Formula	Symmetry	Case	Theory	Result
Rh₃Cd	P6₃/mmc, #194	-	PBEsol	volume 14.7 Å³ per atom
Ti3MoCuNi	I4/mmm	-	HSE12s	density of states within about 0.4 eV of the Fermi level 0.812 states/eV per atom
Ba2VO4	I4/mmm	+1% biaxial strain in the (100) plane	r2SCAN	lattice constant c 13.18 Å; density 6.010 g/cm³; mean distance to the nearest neighbour 2.161 Å; shortest distance from V to its first shell of neighbours 1.883 Å; longest distance from V to its first shell of neighbours 2.037 Å; strain normal to the (100) plane -0.597 %
Ta₄RhCu	Cmmm, #65	-	r2SCAN	lowest optical phonon at the zone centre (negative if imaginary) -57.19 cm⁻¹